3-atom Pd cluster on the Mo(110) surface, most stable configuration found, no reaction with the surface by r2SCAN+rVV10 (remark: this method missed its lab check) -> binding energy per atom against isolated adatoms (positive if bound) 0.10 eV, energy to detach one atom as an isolated adatom 0.19 eV, binding energy per atom against free atoms (positive if bound) 4.91 eV
amorphous InGaZnO4 of low density (5.53 g/cm³), In atom (neighbours O at 2.09, 2.10, 2.10, 2.12 and 2.15 Å; nearest metal Zn at 3.19 Å; 2.67 Å from the defect) at interstitial H (charge +1; as a hydroxyl; nearest metals Ga at 2.5 Å, In at 2.7 Å, In at 2.7 Å, In at 2.8 Å and Zn at 3.1 Å) by r2SCAN ΔSCF (remark: not checked against measurements; a learned potential made the glass; without the cell's charged background, about 0.2 eV higher per unit of positive charge) -> core-level In 3d binding-energy shift (relative to its element's mean in the defect-free film) 0.13 eV
bare α-quartz SiO2(0001), closed by siloxane bridges, band of the antisymmetric C-H stretch of CH3 bonded to N (the 2nd highest in wavenumber of 4 such; one mode per cell) at the reacting site after the step Hf(NEtMe)4 → Hf(NEtMe)3* + NEtMe*, simulation cell of 1.4 nm² by r2SCAN+rVV10 (remark: not checked against measurements; the product may have lower forms) -> infrared intensity (per cell, field normal to the surface) 0.5 km/mol
clean monoclinic ZrO2(-111), reaction HfCl3* → HfCl2* + Cl* (further dissociation; following HfCl4 → HfCl3* + Cl*; the grafted Hf is bonded to two O of the surface), surface supercell of 1.33 nm² by transition-state theory on rev-vdW-DF2//r2SCAN+rVV10 (remark: not checked against measurements) -> log10 of the rate constant of crossing the barrier in s⁻¹ (100 °C) 2.7, log10 of the rate constant of crossing the barrier in s⁻¹ (200 °C) 4.8, log10 of the rate constant of crossing the barrier in s⁻¹ (300 °C) 6.2, log10 of the rate constant of crossing the barrier in s⁻¹ (400 °C) 7.2
p(2×2)-O/Ir(111) (0.25 ML, fcc hollow), C atom (in C6H5CoO; bonded to H, 2 C and Co; one of 5 alike) of reacted CoCp(CO)2 (split into C6H5CoO (on Ir) and CO (on Ir)), surface coverage 0.98 nm⁻² by PBEsol ΔSCF on r2SCAN+rVV10 geometries (remark: its lab check passed, but had no case like this; other products may be lower) -> core-level C 1s binding energy (from the Fermi level, calibrated to one measured line) 284.31 eV
gas-phase dissociation CuCp(C2H4) → CuCp + C2H4 by r2SCAN-D4//ωB97X-D3(BJ) (remark: not checked against measurements) -> bond dissociation energy at 0 K 2.24 eV
Si0.5Ge0.5(100)-(2×1), with one H on each dimer atom, C atom (in C2H2F3O2; bonded to 3 F and C) of reacted CF3COOH (turned into C2H2F3O2 (with H from the slab, on Si)), coverage 0.82 per nm² by HSE06 ΔSCF on r2SCAN+rVV10 geometries (remark: one random arrangement of the alloy; other products may be lower) -> core-level C 1s binding energy (from the vacuum level of the adsorbate-free surface, calibrated to one measured line) 297.26 eV
monoclinic hafnium oxide, interstitial H paired with O-site C (H_i–C_O), charge 0, spin 1/2, on the O site with 3 Hf at a mean 2.08 Å, about C1 symmetry, nucleus: Hf with 6 O at 2.03 to 2.27 Å and 1 C at 2.30 Å, 2.3 Å from the atom with the most spin by DD-PBE0 on HSE06 geometries (remark: this charge is never the stable one) -> net spin on the atom (in its Voronoi cell) 0.042 electrons
RP Sr3Ti2O7, (001)-oriented film under +0.5% biaxial strain, space group I4/mmm by r2SCAN+rVV10 (remark: not checked against measurements) -> effective coordination number of Ti 6, largest displacement of Ti from its ideal site 0.04 Å, largest displacement of O from its ideal site 0.05 Å
clean (0001) surface of ruthenium, reaction [C5H7O2]* + Ru(PhEt)(Et-chd) → [C5H7O2]Ru(PhEt)* + Et-chd (Ru(PhEt)(Et-chd) = (1-ethyl-1,4-cyclohexadiene)(ethylbenzene)ruthenium) at a full inhibitor layer of acetylacetone (enol) (bound by Hacac → C5H7O2* + ½ H2; 2.5 per nm²), less one molecule per cell,, 10 Pa gas pressure, 1.57 nm² cell by transition-state theory on rev-vdW-DF2//r2SCAN+rVV10 (remark: not checked against measurements; from a constrained structure, not a true saddle; other bonds change too; the constraint may raise the top; the true top may be higher; with estimated vibrations) -> log10 of the net rate per site in s⁻¹, ignoring competing reactions (150 °C) -16.8, log10 of the net rate per site in s⁻¹, ignoring competing reactions (250 °C) -13.6, log10 of the net rate per site in s⁻¹, ignoring competing reactions (350 °C) -11.4
SiMe3F adsorbed on bare cubic TaN(100), distorted, coverage 0.65 per nm², reacted: split into SiC3H9 (on N) and F (on Ta), 1 Si-F bond opened by rev-vdW-DF2 (remark: the same calculation in r2SCAN+rVV10 missed its lab check; the thin slab distorts; the surface is metastable, as it has a lower form; other products may be lower) -> reactive adsorption energy from the gas (negative if exothermic) -1.29 eV
the gas-phase reaction BBr3(AsH3) → BBr3 + AsH3 by CCSD(T)//PBE0-D3(BJ) -> bond dissociation enthalpy at 298 K 12.2 kJ/mol
gas-phase electron-impact dissociative ionization e + WO2H → W(O)H⁺ + O + 2e by CCSD(T)//ωB97X-D3(BJ) (remark: not checked against measurements; some of this molecule's thresholds have a large triples correction) -> thermochemical threshold energy at 0 K 15.19 eV
H-terminated Si(100)-(2×1) (one H per dimer atom), surface Si atom (bonded to 3 Si, and to Si of the adsorbate; 1.1 Å below the adsorbate-free surface's top heavy atom) beside reacted SiCl2 (inserted into a surface Si-Si bond), surface coverage 0.85 nm⁻² by HSE06 ΔSCF on r2SCAN+rVV10 geometries (remark: its lab check passed, but had no case like this; other products may be lower) -> core-level Si 2p3/2 binding energy (from the vacuum level of the adsorbate-free surface, calibrated to one measured line) 103.93 eV, core-level Si 2p3/2 binding-energy shift (relative to the substrate's own line) 0.02 eV
extra S atom at an in-layer interstitial site of free-standing ML 2H-MoS2 at 4% tensile biaxial strain by rev-vdW-DF2 (remark: the same atoms are lower as another defect; not checked against measurements) -> formation energy when neutral (from α-S) 4.13 eV, formation energy when neutral (Mo-rich) 5.40 eV, formation energy when neutral (S-rich) 4.13 eV
gaseous Al(PH3)⁻, triplet, anion of: (phosphine)aluminium by r2SCAN-D4//ωB97X-D3(BJ) (remark: the singlet is spin-contaminated, so the true gap is probably about twice this) -> electronic energy of the singlet relative to the triplet 0.10 eV
amorphous oxide with a metal composition of In:Ga:Zn = 5:1:3, In atom (bonded to 6 O; to 5 O without the defect; 2.73 Å from the defect) at interstitial H (charge +1; as a hydroxyl; nearest metals Zn at 2.4 Å, In at 2.7 Å, Ga at 2.8 Å, In at 2.8 Å and Zn at 3.0 Å) by r²SCAN (remark: not checked against measurements; a learned potential made the glass; without the cell's charged background, about 0.2 eV higher per unit of positive charge; with the core hole its sign may differ) -> initial-state In 1s binding-energy shift (relative to its element's mean in the defect-free film) 0.46 eV, initial-state In 1s binding-energy shift (relative to the same atom without the defect) -0.04 eV
antiparallel PtS2/GaS heterobilayer with AbbA BaC stacking (PtS2 on top), stacking sequence read from the bottom up, capital letters denote anions, lattice-matched by strain by LDA (remark: not checked against measurements) -> interlayer spacing between the facing atomic planes 2.962 Å, electrostatic potential step (vacuum above minus below) -120.0 mV, interlayer shear mode of rigid layers 15.9 cm-1, interlayer breathing mode of rigid layers 31.1 cm-1
MFM capacitor at 0 V (ferroelectric: tetragonal P4mm BaTiO3 (001), both electrodes: Ag (001)), 17 cation planes thick, ending in BaO, fcc Ag strained to fit the film, abrupt single-domain model, at the interface that the polarization points away from by r2SCAN+rVV10 (remark: not checked against measurements) -> distance from the film's outermost cations to the electrode's first plane 2.81 Å, buckling of the electrode's first plane 0.58 Å, Bader charge of the nearer half of the electrode 0.37 e/nm², mean Bader charge of the film's outermost O -1.30 e, greatest height of the film's O beyond its outermost cations 0.17 Å
bare (0001) face of beta-Si3N4, C atom (bonded to H and 2 C, and to Si of the surface) of intact adsorbed acetylacetone (enol), surface coverage 0.67 nm⁻² by PBEsol ΔSCF on r2SCAN+rVV10 geometries (remark: its lab check passed, but had no case like this; the surface is metastable, as it has a lower form; at best metastable, as a reacted form is lower) -> core-level C 1s binding energy (from the vacuum level of the adsorbate-free surface, calibrated to one measured line) 291.00 eV
NH2 on the fluorinated β-Ga2O3(010) surface carrying 2.9 terminal and 8.7 bridging F atoms per nm², intact molecule, surface coverage 0.73 nm^-2 by r2SCAN+rVV10 (remark: not checked against measurements; the surface is metastable, as it has a lower form) -> adsorption energy (negative if bound) -1.82 eV
dipolar dissociation (DD) channel e + SeO2F2 → F⁻ + [SeO2F]⁺ + e (gas phase, rearranged cation) by PBE0-D3(BJ)//ωB97X-D3(BJ) (remark: not checked against measurements) -> thermochemical threshold energy at 0 K 10.85 eV
amorphous Ta2O5 with 4.7 OH/nm², inhibitor layer of ethanol (bound by EtOH + OH* → C2H5O* + H2O), supercell area of 1.27 nm² by optB88-vdW//r2SCAN+rVV10 (remark: r2SCAN+rVV10 missed its lab check on layers' densities and losses; one patch of a glass that a learned potential made; the slab has a lower form) -> saturation coverage (until sites run out or further molecules gain over 0.7 eV less than the first) 4.7 molecules per nm²
Si dangling bond (backed by two Si and one O) with Sb in place of the Si near the interface of HfO2/SiO2 on Si(001), distance from interface 1 0.6 Å, within Si, upper (001) face adjoining SiO2 by HSE06 (remark: one site in one model; shallow levels aren't counted) -> stable charge across the gap of Si 0.00 e
the gas-phase ion-pair formation e⁻ + SnH(NH2)3 → SnH(NH2)2⁺ + NH2⁻ + e⁻ by B2GP-PLYP-D3(BJ)//ωB97X-D3(BJ) (remark: not checked against measurements) -> thermochemical threshold energy at 0 K 9.08 eV
an isolated pair of neutral Ca and V atoms, lowest electronic state found, relative to the separate atoms by scalar-relativistic CCSD(T) (remark: not checked against measurements; less sure, as one determinant describes the pair poorly) -> interaction energy (1.6 Å apart) 6.643 eV, interaction energy (1.8 Å apart) 3.245 eV, interaction energy (2 Å apart) 1.782 eV, interaction energy (2.2 Å apart) 1.085 eV
the gas-phase reaction HCOOH → CO2 + H2 by transition-state theory on CCSD(T)//PBE0-D3(BJ) with Lindemann falloff (remark: the same calculation in ωB97M-V missed its lab check on main-group rates) -> log10 of the rate constant in s⁻¹ (300 °C, in 100 Pa of N2) -14.2
amorphous In-Ga-Zn oxide (In:Ga:Zn = 3:1:2), In atom (bonded to 5 O; 3.54 Å from the defect) at interstitial H (charge -1; as a hydroxyl; nearest metals Zn at 2.4 Å, Zn at 2.4 Å, Zn at 2.5 Å, In at 2.8 Å and In at 2.9 Å) by r²SCAN (remark: such values missed their lab check, which had only other elements; a learned potential made the glass; metals trap two of the electrons, and in HSE06 such forms are almost never as stable as charge +1) -> quadrupole coupling C_Q of ¹¹⁵In 401 MHz, field-gradient asymmetry η 0.89
gas-phase reaction B(iPr)3 → BH(iPr)2 + propene by ωB97M(2)//PBE0-D3(BJ) (remark: not checked against measurements) -> reaction enthalpy at 298 K 121.5 kJ/mol
the gas-phase reaction SiCp(OMe)3 → SiCp(OMe)2 + OMe by ωB97M(2)//PBE0-D3(BJ) (remark: not checked against measurements) -> bond dissociation enthalpy at 298 K 509.8 kJ/mol
TiO2 in the rutile structure with Al on 2 of the Ti sites and 1 O site left vacant in 8 formula units, Cm (No. 8), one SQS, σij = 0, ideal rutile frame with a ≤ b by LDA (remark: the same calculation in r2SCAN+rVV10 missed its lab check; undoped rutile TiO2 comes out much too soft) -> soft-mode frequency along a 90 cm-1, soft-mode frequency along b 90 cm-1, soft-mode frequency along c 190 cm-1, soft-mode share of the ionic permittivity along a 0.12, soft-mode share of the ionic permittivity along b 0.12, soft-mode share of the ionic permittivity along c 0.14
ZrCp(NMe2)3 adsorbed on hydroxylated hexagonal La2O3(0001), with 10.0 OH per nm², intact molecule, surface coverage 0.83 nm^-2 by r2SCAN+rVV10 (remark: not checked against measurements; one of several forms of this termination; the surface is metastable, as it has a lower form) -> adsorption energy (negative if bound) -1.33 eV